DFT results

compound	space group	method	result
Sc₃Si₈Zr	Pmm2	r²SCAN	R(450 nm) 48 %; R(550 nm) 53 %; R(633 nm) 56 %; R(650 nm) 56 %
CuGaI2Br2	P1	r2SCAN + SOC	SOC-induced split-off energy of the valence band 0.20 eV; valence-band spin splitting 10 meV; valence-band spin-splitting constant 0.13 eV Å; spin-orbit-induced spin splitting in the conduction band 13 meV; conduction band spin splitting parameter α_c 0.29 eV Å
Mn₂O₃	C2/c	r2SCAN+U	effective mass of electrons 2.20 mₑ
AgS₃Tl	Pnma	r2SCAN+rVV10	Tl 6s orbital occupancy per atom 1.9; mean energy of the filled thallium 6s states measured from the valence band edge -4.73 eV; Tl 6p orbital occupancy per atom 1.0; Ag 4d orbital occupancy per atom 9.8; mean energy of the filled silver 4d states measured from the valence band edge -3.79 eV; S 3p orbital occupancy per atom 4.3